Calculations on a surface Ru atom (bonded to O and 9 Ru, and to Si of the adsorbate; 1.2 Å below the adsorbate-free surface's top heavy atom) beside intact adsorbed Si2Cl6 on (2×2)-O_hcp/Ru(0001) at θ_O = 0.25 (at a coverage of 0.99/nm²) with RPBE ΔSCF on r2SCAN+rVV10 geometries (remark: its lab check passed, but had no case like this; at best metastable, as a reacted form is lower) yield a core-level Ru 3d5/2 binding energy (from the Fermi level, calibrated to one measured line) of 279.85 eV and a core-level Ru 3d5/2 binding-energy shift (relative to the substrate's own line) of -0.15 eV.
Calculations on Au on Si's site next to interstitial H in diamond cubic Si (space group Fd-3m) (charge +1, spin 1/2, about C1 symmetry, nucleus: Si with 4 Si at 2.34 to 2.36 Å, 6.05 Å from the atom with the most spin) with DD-PBE0 on HSE06 geometries (remark: the isotropic part lacks core polarization) yield an isotropic ²⁹Si hyperfine coupling a of -14.0 MHz and an axial ²⁹Si hyperfine coupling b (A∥ = a + 2b) of -4.65 MHz.
Calculations on the Ge(OH)3-OSi(OH)3 + OH⁻ reaction (aqueous, Ge-O cleavage, SiGe oxide cluster model) (associative pathway, 3 additional explicit waters, etchant concentration 1 mol/L) with r2SCAN-D4/SMD//B3LYP-D4 (remark: this method missed its lab check) yield a Gibbs energy of the reactant complex relative to the separated reactants (25 °C) of -36.8 kJ/mol, a Gibbs energy of the first transition state relative to the separated reactants (Ge-O forms and H transfer, 25 °C) of -25.5 kJ/mol, a Gibbs energy of the intermediate relative to the separated reactants (adduct, 25 °C) of -41.5 kJ/mol, a Gibbs energy of the second transition state relative to the separated reactants (Ge-O breaks, 25 °C) of -13.7 kJ/mol and a Gibbs energy of the product complex relative to the separated reactants (25 °C) of -28.0 kJ/mol.
Calculations on chlorine incorporated in place of oxygen in a low-density amorphous InGaZnO4 network (mass density 5.24 g/cm³) (averaged over sites) with r2SCAN meta-GGA (remark: a learned potential made the glass; not checked against measurements) yield a reaction energy of filling the O vacancy (negative if favourable) (from ½Cl2, charge 0 when empty and +1 when filled, Fermi level at the conduction band minimum) of -2.54 eV and a reaction energy of filling the O vacancy (negative if favourable) (from ½Cl2, charge +2 when empty and +1 when filled, Fermi level at the conduction band minimum) of -2.63 eV.
Calculations on the reaction O-H* + MoCl5 → O-MoCl4* + HCl at a full inhibitor layer of trimethoxy(phenyl)silane (bound by SiPh(OMe)3 + H* → SiC8H11O2* + CH4O; 2.1 per nm²), less one molecule per cell, on non-crystalline SiO2 with 4.1 surface OH groups per square nanometer (cell footprint 1.45 nm², gas pressure set to 10 Pa) with transition-state theory on rev-vdW-DF2//r2SCAN+rVV10 (remark: not checked against measurements; one patch of a glass that a learned potential made; the reference layer relaxed to a lower form; the slab has a lower form; with estimated vibrations) yield a Arrhenius activation energy of the reaction from the adsorbed state (400 °C) of 1.17 eV, a log10 of the rate constant of the reaction from the adsorbed state in s⁻¹ (400 °C) of 4.4, a log10 of the reverse rate constant in s⁻¹ (400 °C) of 5.4, a Arrhenius activation energy of desorption of the gaseous product (400 °C) of 0.21 eV, a log10 of the rate constant of desorption of the gaseous product in s⁻¹ (400 °C) of 12.7 and a log10 of the reaction probability per collision (400 °C) of -5.8.
Calculations on hexafluoroacetylacetone (enol) adsorbed on bare monoclinic HfO2(-111) (molecular adsorption, coverage 0.76 nm⁻²) with RPBE-D3//r2SCAN+rVV10 (remark: not checked against measurements; at best metastable, as a reacted form is lower in r2SCAN+rVV10) yield an adsorption energy (negative if bound) of -1.42 eV.
Calculations on an O atom (in C2H3O; bonded to C, and to 3 Ta of the surface) of reacted acetic acid (split into C2H3O (on Ta) and OH (on Ta)) on pristine tantalum (110) substrate (at a coverage of 0.81/nm²) with PBEsol ΔSCF on r2SCAN+rVV10 geometries (remark: not checked against measurements; other products may be lower) yield a core-level O 1s binding-energy shift (relative to O bonded to C in gaseous AcOH, after adding the adsorbate-free surface's work function) of -1.12 eV.
With HSE06 on r2SCAN geometries, we obtain for 0.781 at.% Te-substituted Ge (Fd-3m, impurity density 3.4×10²⁰ cm⁻³) (periodically repeated neutral dopants, lattice constants fixed at the undoped r2SCAN values, no SOC, L-point conduction band edge) (remark: this method missed its lab check; the band edge that is followed isn't the host's outermost in this method; dopant states pin the Fermi level, so the carrier count is an estimate) a calculated change in the band gap on doping (between the host-like band edges) of -0.050 eV.
Calculations on aqueous [Fe(C6H4NO2)(H2O)4]²⁺ (octahedral, sextet, ligand bound by 1 carboxyl O and 1 ring N; ligand, in any protonation state: picolinate) with B3LYP-D4/C-PCM with 12 explicit outer waters yield a mean bond length from Fe to the ligand's carboxyl O of 1.970 Å, a mean bond length from Fe to the ligand's ring N of 2.157 Å, a mean bond length from Fe to water of 2.045 Å, a number of hydrogen bonds donated to the outer waters of 8 and a number of hydrogen bonds accepted from the outer waters of 2.
With harmonic transition-state theory on RPBE//rev-vdW-DF2, we obtain for the reaction SiCH3* + H* → CH4* + Si* on Ru/Si-terminated CsCl-type RuSi(110) a log10 of the forward rate constant in s⁻¹ (200 °C, per site at unit coverages) of -12.6, a log10 of the forward rate constant in s⁻¹ (300 °C, per site at unit coverages) of -8.2, a log10 of the forward rate constant in s⁻¹ (400 °C, per site at unit coverages) of -5.0 and a log10 of the backward rate constant in s⁻¹ (300 °C, per site at unit coverages) of -6.4.
Calculations on Hf(OtBu)4 adsorbed on TiN(111), with a full layer of O in the places of the next N, and H on one O in three (coverage 0.62 per nm², intact) with rev-vdW-DF2 (remark: not checked against measurements; an idealized termination; at best metastable, as a reacted form is lower in r2SCAN+rVV10) yield an adsorption energy (negative if bound) of -1.28 eV.
With detailed balance with unit sticking on optB88-vdW//rev-vdW-DF2, we obtain for the MoO2Cl2 adsorbate on Mo(110) (remark: the same calculation in rev-vdW-DF2 missed its lab check on binding energies) a log10 of the desorption rate constant in s⁻¹ (200 °C) of -33.9, a log10 of the desorption rate constant in s⁻¹ (300 °C) of -24.9 and a log10 of the desorption rate constant in s⁻¹ (400 °C) of -18.6.
Calculations on Ta replacing Sc at the coherent twin interface with (111) twin plane in cubic Al3Sc (space group #221) (mirror-type twin boundary) with r2SCAN (VASP) yield a relaxation volume (far from the fault) of -7.8 Å³.
Calculations on a surface N atom (bonded to 2 H and Si, and to Hf of the adsorbate; donating an H bond to N; 0.1 Å above the adsorbate-free surface's top heavy atom; one of 2 alike) beside the adsorbed product of the step N-HfCl(NH2)2* + NH3 → N-Hf(NH2)3* + HCl (earlier: HfCl4 binds at N-H and loses Cl as HCl, then NH3 replaces the grafted group's Cl with NH2, releasing HCl (twice)) on β-Si3N4(0001) surface with 6.0 NH2 and 6.0 NH groups per nm² (at a coverage of 0.67/nm²) with r2SCAN+rVV10 (remark: the product may have lower forms) yield a shortest bond length N-H of 1.01 Å, a longest bond length N-H of 1.02 Å, a bond length N-Si of 1.76 Å, a bond length N-Hf (to the adsorbate) of 2.41 Å and a hydrogen-bond length from H to its acceptor (donated to N) of 2.07 Å.
Calculations on O in an interstitial position (O_i) in cubic Mo3Si (space group #223) (O at its most stable position, relative to O2 gas) with r2SCAN+rVV10 on rescaled r2SCAN geometries (remark: not checked against measurements) yield a solution energy (without zero-point energy) of 0.51 eV and a solution energy (with zero-point energy from r2SCAN) of 0.57 eV.
With PBE0-D3(BJ)//ωB97X-D3(BJ), we obtain for the association complex formed by Rh(CH2CHCH2)3 and Al(CH3)3 in the gas phase before they exchange ligands to yield Rh(CH2CHCH2)2(CH3) and Al(CH2CHCH2)(CH3)2 (multiplicity: singlet) (remark: not checked against measurements) an enthalpy at 298 K relative to the separated reactants of -32.1 kJ/mol.
With ωB97M-V//r2SCAN+rVV10, we obtain for BCl3 on AlN(0001) where each top Al atom carries either NH2 (three in four) or NH3 (one in four) (molecular adsorption, coverage 1.00 nm⁻²) (remark: not checked against measurements; the slab has an unscreened polarization field) an adsorption energy (negative if bound) of -0.95 eV.
Calculations on an O atom (bonded to 2 Ga and 1 Zn at 1.82 to 2.00 Å) (the lower in coupling of 2 such) in non-crystalline In–Ga–Zn oxide with [In]:[Ga]:[Zn] = 1:3:2 (melt-quench model no. 7, without defects) with r2SCAN meta-GGA (remark: such values missed their lab check; a learned potential made the glass) yield a quadrupole coupling C_Q of ¹⁷O of 5.43 MHz and a field-gradient asymmetry η of 0.35.
With r2SCAN meta-GGA, we obtain for S on O's site in cubic Y2O3 (space group Ia-3) a Bader charge of the S atom (defect charge +6) of 2.54 e, a Bader charge of the S atom (defect charge +4) of 0.95 e, a Bader charge of the S atom (defect charge +2) of -0.33 e and a Bader charge of the S atom (defect charge 0) of -1.35 e.
With optB86b-vdW, we obtain for AbA/CaC/AcA-stacked 3-layer MoSe2 (site letters run upward through the stack, cations lowercase and anions uppercase) (remark: not checked against measurements) a valence band maximum relative to the vacuum above of -5.227 eV and a conduction band minimum relative to the vacuum above of -4.198 eV.
With r2SCAN+rVV10 on rescaled r2SCAN geometries, we obtain for interstitial O in Ni3Al (space group Pm-3m) (under 1 bar of O2, if no compound forms) (remark: not checked against measurements; run without spin, though r2SCAN would give the crystal moments) a log10 of the solubility in O atoms per host atom (800 °C) of -2.5.
With r2SCAN meta-GGA, we obtain for a normal Si-Si bond near the interface between SiO2 and Si0.75Ge0.25(001) strained to the Si lattice constant (1.6 Å into the Si0.75Ge0.25 from interface 1, total charge 0, reaction: Si-Si + HCl → Si-Cl + H-Si) (remark: one path at one site in one model; more than one step, with one saddle converged; only H's modes are counted; not checked against measurements) a zero-point correction to the forward barrier (with hydrogen) of -0.089 eV, a zero-point correction to the forward barrier (with deuterium) of -0.063 eV, a zero-point correction to the reverse barrier (with hydrogen) of -0.094 eV, a zero-point correction to the reverse barrier (with deuterium) of -0.067 eV, a zero-point correction to the reaction energy (with hydrogen) of 0.006 eV and a zero-point correction to the reaction energy (with deuterium) of 0.004 eV.
With HISS + one-dimensional multiphonon theory with HSE06 coupling, we obtain for B in an interstitial position (B_i) in 4H-SiC (N↑ − N↓ equivalent to 0 μB at q = +3 and 1 μB at q = +2, higher-lying local minimum at q = +2) (remark: one vibration describes it poorly; from an extrapolated curve; near or past the s-wave limit, so it only shows fast capture; such values missed their lab check badly, and real capture can be far faster) a direct multiphonon capture cross-section at 300 K (electron capture at charge +3) of 4.2e-13 cm².
With r2SCAN+rVV10//rev-vdW-DF2, we obtain for the reaction Al(CH2CHCH2)(CH3)* → Al(CH3)* + CH2CHCH2* on Al/Ir-terminated IrAl(110) (remark: the same calculation in rev-vdW-DF2 missed its lab check) an activation barrier from the adsorbed reactant of 0.23 eV.
With transition-state theory on r2SCAN+rVV10, we obtain for the reaction Hf(NMe2)4 → Hf(NMe2)3* + NMe2* (Hf(NMe2)4 = tetrakis(dimethylamido)hafnium) at a full inhibitor layer of methanesulfonic acid (bound by MeSO3H → CH3SO3* + ½ H2; 6.1 per nm²) on clean (110) surface of tungsten (cell footprint 1.48 nm², gas pressure set to 10 Pa) (remark: not checked against measurements; an inhibitor lifts off the surface, over an unknown barrier; from a constrained structure, not a true saddle; includes a rearrangement of the surface; the inhibitors move aside, over an unknown barrier; with estimated vibrations) a log10 of the prefactor of the reaction from the adsorbed state in s⁻¹ (250 °C) of 8.2 and a log10 of the rate constant of the reaction from the adsorbed state in s⁻¹ (250 °C) of -28.5.
Calculations on the reaction Cu(acac)2* → Cu(acac)* + acac* on Al-terminated θ-CuAl2(001) precovered with 10.9 O per nm² (1.83 nm² cell, acac: acetylacetonate) with RPBE//rev-vdW-DF2 (remark: the surface itself rearranges; a bond is so stretched that an adsorbate may be little more than its pieces; the layer rearranges into a higher form than its reference, and a lower one may exist; an adsorbed state may be short-lived; the layer has a lower arrangement that the search missed; counts from the reactant's rearranged layer; the top may be too high, as its layer is in a higher form than the reactant's; only an estimate, as no saddle converged; further bonds break past the saddle) yield a reverse activation barrier from the separately adsorbed products of 1.83 eV.
With PBE0-D3(BJ), we obtain for the gas-phase reaction Sn(OtBu)4 + NH3 → Sn(NH2)(OtBu)3 + tBuOH (remark: not checked against measurements) a reaction enthalpy at 298 K of 30.3 kJ/mol and a reaction entropy at 298 K and 1 bar of 56 J/(mol K).
Calculations on tetragonal Ta4N3 (space group #139) (atomically ordered alloy) with r2SCAN meta-GGA yield a formation energy of -1.1 eV per atom.
With scalar-relativistic LDA, we obtain for an isolated pair of neutral Mn and Xe atoms (lowest electronic state found, relative to the separate atoms) (remark: not checked against measurements) an interaction energy (3.5 Å apart) of -0.058 eV and an interaction energy (3.75 Å apart) of -0.067 eV.
Calculations on COH_ads → CO_ads + H_ads on aluminum-terminated Al3Ta(110) with optB88-vdW//rev-vdW-DF2 (remark: not checked against measurements) yield a reaction energy (each species adsorbed separately) of -0.56 eV.
With r2SCAN meta-GGA, we obtain for rock salt AlN with In on 25% of the cation sites (stress-free, one quasi-random Al36In12N48 cell) (remark: the same calculation in r2SCAN+rVV10 missed its lab check) an energy relative to the wurtzite phase of 463.1 meV per formula unit.
With r2SCAN-D4//ωB97X-D3(BJ), we obtain for the reactant-complex minimum on the gas-phase potential energy surface for HN(CH3)2 + cyclo[OSiH2OSiH2OSiH2OSiH2] → CH3N(CH3)SiH2OSiH2OSiH2OSiH2OH (singlet; second reactant: a molecular model of a siloxane ring of four Si; surface modeled: silica) (remark: not checked against measurements) an enthalpy at 298 K relative to the separated reactants of -31.3 kJ/mol.